Formula; Symmetry; Theory; Result
antiperovskite Yb3SnO; -; r2SCAN; bulk modulus 70 GPa
monoclinic Na3HgF7; No. 8; HSE06; "strength of the strongest infrared line in HSE06 215 km/mol per formula unit; strength per volume of all the infrared lines in HSE06 9.58 km/mol per Å³; share of the strongest infrared line in the strength of all, in HSE06 14 %; highest vibration at Γ, without the longitudinal shift, in HSE06 465 cm⁻¹"